PBE0-D3(BJ)//ωB97X-D3(BJ) run on electron-impact dissociative attachment of NHCl gas forming NCl and H⁻ (remark: not checked against measurements) finished: minimum energy thermochemically required for the reaction at 0 K = 2.63 eV
transition-state theory on ωB97M-V//r²SCAN+rVV10 run on amorphous SiO2 with 4.1 OH per 100 Å² of surface, methoxo(methyl)bis(methylcyclopentadienyl)hafnium adsorbed on a full inhibitor layer of acetic acid (bound by AcOH + OH* → C2H3O2* + H2O; 3.4 per nm²), less one molecule per cell,, supercell area 1.45 nm², p_gas = 10 Pa (remark: not checked against measurements; one patch of a glass that a learned potential made; the slab has a lower form; with estimated vibrations) finished: log10(θ) at adsorption-desorption equilibrium for the intact molecule, 250 °C, reactions ignored = -4.7
r²SCAN+rVV10 run on one Re atom on free-standing monolayer 1H-WS2 with one S vacancy in the upper face, at the transition state for passing through finished: ΔE_def(sheet) = 0.35 eV
HSE06 ΔSCF run on GaN/Si3N4 heterostructure formed on the polar surfaces of GaN, Ga atom (bonded to 4 N at 1.94 to 1.95 Å; 5.9 Å into the GaN from the interface at the Ga face (0001) of GaN) in a stack (remark: atoms' shifts narrowly missed their lab check; one small model of the interface) finished: Ga 2p core-level shift with respect to the mean binding energy in the GaN interior = -0.01 eV
HSE06 on r²SCAN geometries run on amorphous InGaZnO4, O atom (bonded to 1 Ga and 3 Zn at 1.84 to 2.14 Å), defect-free, quenched sample 3 (remark: such values missed their lab check; a learned potential made the glass) finished: ¹⁷O quadrupole coupling C_Q (eQV_zz/h) = -4.06 MHz
PBEsol run on a single Mo adatom on Mo(110), unreacted with the surface (remark: the same calculation in r2SCAN+rVV10 missed its lab check) finished: E_b = E_slab + E_atom − E_slab+atom = 5.93 eV
RPBE-D3//r²SCAN+rVV10 run on atomic Cl adsorbed on fluorinated monoclinic ZrO2(-111), with 18.0 F per nm², coverage of 0.75 nm⁻² (remark: not checked against measurements; the surface is metastable, as it has a lower form) finished: adsorption energy E_ads (negative = exothermic) = -0.12 eV, adsorption energy referenced to half a gas-phase Cl2 molecule = 1.18 eV
r2SCAN run on aluminum nitride (space group P63mc, #186), ordered alloy with Ga on 1 of 6 Al sites, wurtzite, charge-neutral Al5GaN6 supercell, space group P31m, uniaxial tension along [0001], other stress components relaxed finished: E_strain at tensile strain ε = 1% = 1.1 meV per atom, E_strain at tensile strain ε = 2.5% = 7.4 meV per atom, E_strain at tensile strain ε = 5% = 29.6 meV per atom, E_strain at tensile strain ε = 7.5% = 66.1 meV per atom, E_strain at tensile strain ε = 10% = 115.1 meV per atom, E_strain at tensile strain ε = 12.5% = 174.0 meV per atom
r²SCAN ΔSCF on r²SCAN+rVV10 geometries run on Ru(0001) slab with H adatoms in threefold fcc sites at full monolayer coverage, surface Ru atom (bonded to 2 H and 9 Ru, and to Mo of the adsorbate; 0.7 Å above the adsorbate-free surface's top heavy atom) beside reacted Mo(NMe2)4 (turned into C8H25MoN4 (with H from the slab, on Ru)), surface coverage 0.99 nm⁻² (remark: its lab check passed, but had no case like this; other products may be lower) finished: Fermi-referenced Ru 3d5/2 XPS binding energy calibrated to a single measured peak = 280.01 eV, ruthenium 3d5/2 core-electron binding energy shift (ΔCEBE) from the same level in the substrate = 0.02 eV, Ru 3d5/2 BE shift from the substrate line (initial-state part only) = -0.23 eV, screening component of the substrate-referenced ruthenium 3d5/2 binding-energy shift = 0.25 eV
PBEsol run on TiN (space group Fm-3m), randomly placed O atoms on N sites, 5.8 per 100 lattice sites, or 12% of the N sites finished: r.m.s. atomic displacement √⟨u²⟩ relative to the lattice sites = 0.05 angstrom, largest principal strain against the perfect crystal at equal volume (in any cell, uncertain by up to 2 points) = 0.1 %
PBEsol ΔSCF on r²SCAN geometries run on cubic gallium arsenide, native Ga interstitial, charge +1, atom: Ga with 4 As at 2.41 to 2.55 Å and 1 Ga at 2.64 Å, bonded to the defect's own Ga (remark: such values missed their lab check, which had only other elements; one k-point can split like atoms by about 0.3 eV) finished: ΔE_B(Ga 2p) relative to the perfect crystal = 0.32 eV
HSE06 run on diamond-cubic Ge (space group Fd-3m), interstitial Ta finished: r_min(Ta–Ge), charge state q = +2 = 2.50 angstrom, r_min(Ta–Ge), charge state q = +1 = 2.49 angstrom, r_min(Ta–Ge), charge state q = 0 = 2.49 angstrom